Task: estimate the DFT-PBE result for orthorhombic CuPd<sub>3</sub> (Cmmm).
Answer: electronic density of states near the Fermi level (within about 0.2 eV) 1.094 states/eV per atom

Task: estimate the DFT-PBE result for cubic P<sub>2</sub>RbSb (Fd-3m).
Answer: electronic density of states near the Fermi level (within about 0.2 eV) 0.960 states/eV per atom

Q: What does DFT-PBEsol give for tetragonal AsW (I4<sub>1</sub>md) (on the lattice of NbAs)?
A: The electronic density of states near the Fermi level (within about 0.2 eV) is 0.690 states/eV per atom and the average Fermi velocity is 3.805 10⁵ m/s.

Q: What does DFT (r2SCAN) give for trigonal CTaW (P3m1)?
A: The electronic density of states near the Fermi level (within about 0.2 eV) is 0.319 states/eV per atom and the average Fermi velocity is 6.947 10⁵ m/s.

Task: estimate the r2SCAN+rVV10 result for CInZr<sub>2</sub> MAX phase (+1.5% biaxial strain in the (0001) plane).
Answer: electronic density of states near the Fermi level (within about 0.2 eV) 0.264 states/eV per atom

Task: estimate the DFT (r2SCAN) result for HfZr3CN3 (R3m) (+1% uniaxial strain along [1-100]).
Answer: electronic density of states near the Fermi level (within about 0.2 eV) 0.301 states/eV per atom, E<sub>strain</sub> 1.448 meV atom⁻¹ and longitudinal stress in uniaxial tension (+) or compression (−) 3.874 GPa

Q: What does DFT (LDA) give for hexagonal CuRu (P-6m2)?
A: The electronic density of states near the Fermi level (within about 0.2 eV) is 1.177 states/eV per atom and the average Fermi velocity is 3.856 10⁵ m/s.

Task: estimate the PW91 result for orthorhombic AlMo<sub>3</sub>Nb<sub>3</sub>Pt (Pmm2).
Answer: electronic density of states near the Fermi level (within about 0.2 eV) 1.140 states/eV per atom